* gaseous SiFClBrI, name: bromochlorofluoroiodosilane: r2SCAN-D4//ωB97X-D3(BJ) (remark: this method's mean absolute error is over its lab check's limit) vertical ionization energy 9.89 eV
* gaseous ZnCl(StBu), name: (tert-butanethiolato)chlorozinc: r2SCAN-D4//ωB97X-D3(BJ) (remark: not checked against measurements) vertical ionization energy 8.78 eV, adiabatic ionization energy 8.66 eV, adiabatic electron affinity 0.91 eV, anion vertical detachment energy 2.04 eV
* gaseous Ir(MeCp)(C2H4), name: (ethylene)(methylcyclopentadienyl)iridium: PBE0-D3(BJ)//ωB97X-D3(BJ) (remark: not checked against measurements) vertical ionization energy 6.94 eV, adiabatic ionization energy 6.65 eV, vertical electron affinity 0.48 eV, adiabatic electron affinity 0.77 eV, anion vertical detachment energy 1.02 eV
* gaseous AlH2(nPr), name: dihydrido(propyl)aluminium: ωB97M-V//ωB97X-D3(BJ) vertical ionization energy 9.74 eV, adiabatic ionization energy 8.71 eV
* gaseous (SiH3)2O, name: disiloxane: r2SCAN-D4//ωB97X-D3(BJ) (remark: not checked against measurements) vertical ionization energy 10.54 eV, adiabatic ionization energy 10.23 eV
* gaseous P(NMe2)3, name: tris(dimethylamino)phosphine: ωB97M-V//ωB97X-D3(BJ) (remark: not checked against measurements) vertical ionization energy 7.56 eV, adiabatic ionization energy 6.80 eV
* gaseous SiClI2, name: chlorodiiodosilyl radical: B2GP-PLYP-D3(BJ)//ωB97X-D3(BJ) (remark: not checked against measurements) vertical ionization energy 8.23 eV, vertical electron affinity 2.14 eV, adiabatic electron affinity 3.08 eV, anion vertical detachment energy 3.61 eV
* gaseous FeF3, name: iron trifluoride: r2SCAN-D4//ωB97X-D3(BJ) (remark: not checked against measurements) vertical ionization energy 12.37 eV, adiabatic ionization energy 11.80 eV, vertical electron affinity 2.74 eV, adiabatic electron affinity 2.97 eV, anion vertical detachment energy 3.35 eV